First-principles data

Compound & System & Functional & Remark & Quadrupole coupling eQVzz/h of ²⁷Al [MHz] & Net spin on the atom (in its Voronoi cell) [electrons] \\
\hline
AlN & W-for-Al substitution (W_Al), charge 0, spin 3/2, about Cs symmetry, nucleus: Al with 4 N at 1.87 to 1.90 Å, 3.1 Å from the atom with the most spin, mean of 2 alike & r2SCAN on HSE06 geometries & the ground state is unsure & 3.52 & 0.010 \\